Simulation summary

β-Si3N4 (#176), bismuth at the silicon position, charge -1, Bi relaxed off the site, like an interstitial beside a vacancy, no free-carrier scattering, 1e20 defects/cm³, averaged over directions by PBEsol (partly with r2SCAN force constants) + T-matrix and Boltzmann transport (remark: the same calculation in r2SCAN missed its lab check on dopants that give free carriers; the defect's scattering is probably a little low; this method makes the pure crystal's conductivity far too high) => 300 K thermal resistivity rise due to defects 17 m K/kW